Task: estimate the DFT-PBEsol result for an adsorbed Mn monomer on compressively strained Au(111) (3%, biaxial) (remark: the same calculation in r2SCAN+rVV10 missed its lab check on metal adatoms; the adatom is metastable, as it's lower once it enters or rearranges the surface).
Answer: adsorption energy from the free atom (negative if bound) -3.020 eV

Q: What does rev-vdW-DF2 give for an isolated Zn adatom on the bare GaAs(110) surface (remark: the same calculation in r2SCAN+rVV10 missed its lab check on metal adatoms)?
A: The adsorption energy from the free atom (negative if bound) is -0.672 eV.

Task: estimate the rev-vdW-DF2 result for a single sodium adatom on the silicon (100)-(2×1) surface with one hydrogen atom bonded to every dimer atom (remark: the same calculation in r2SCAN+rVV10 missed its lab check on metal adatoms).
Answer: adsorption energy from the free atom (negative if bound) -0.891 eV

Task: estimate the rev-vdW-DF2 result for an isolated Si adatom on the bare ZrN(100) surface (remark: not checked against measurements; the program warned about an electronic state).
Answer: adsorption energy from the free atom (negative if bound) -4.754 eV

Q: What does r²SCAN+rVV10 give for a single Co adatom on 2 ML pseudomorphic Ni/Co(0001) (remark: this method missed its lab check on metal adatoms; the added element's arrangement is assumed)?
A: The adsorption energy from the free atom (negative if bound) is -3.677 eV.

Task: estimate the DFT-PBEsol result for an isolated Hf adatom on the bare AlN(10-10) surface (remark: the same calculation in r2SCAN+rVV10 missed its lab check on metal adatoms; the adatom is metastable, as it's lower once it enters or rearranges the surface).
Answer: adsorption energy from the free atom (negative if bound) -5.270 eV

Q: What does r²SCAN+rVV10 give for an individual Al atom on the (100) surface of Pd (remark: this method missed its lab check on metal adatoms; the slab's magnetism may be an artefact)?
A: The adsorption energy from the free atom (negative if bound) is -5.746 eV.

Task: estimate the r²SCAN+rVV10 result for an individual S atom on the (0001) surface of Hf (remark: not checked against measurements; the slab's magnetism may be an artefact).
Answer: adsorption energy from the free atom (negative if bound) -7.001 eV

Q: What does r²SCAN+rVV10 give for a single Rh atom adsorbed on a pseudomorphic Co single layer on Rh(111) (remark: this method missed its lab check on metal adatoms; it's partly embedded in the top layer; the added element's arrangement is assumed)?
A: The adsorption energy from the free atom (negative if bound) is -5.232 eV.

Task: estimate the rev-vdW-DF2 result for a single Ni adatom on monolayer WS2 under 3% of biaxial tension (remark: the same calculation in r2SCAN+rVV10 missed its lab check on metal adatoms; the program warned about an electronic state).
Answer: adsorption energy from the free atom (negative if bound) -3.276 eV

Task: estimate the DFT-PBEsol result for a single Bi adatom on bare InAs(110) (remark: the same calculation in r2SCAN+rVV10 missed its lab check on metal adatoms).
Answer: adsorption energy from the free atom (negative if bound) -2.040 eV

Task: estimate the DFT-PBEsol result for an individual Bi atom on the (211) surface of Mo (remark: the same calculation in r2SCAN+rVV10 missed its lab check on metal adatoms).
Answer: adsorption energy from the free atom (negative if bound) -5.070 eV